DFT results

(010)-oriented Sn4(CO3)Br6·H2O surface (P21/m)
functional: r²SCAN+rVV10
semilocal electron affinity χ = E_vac − EC: 3.55 eV
ionisation potential from a semi-local functional: 6.40 eV

(10-11)-oriented Cu4SnP10 surface (R3m)
functional: r²SCAN+rVV10
remark: may be polar
γ_surf: 0.9 J/m²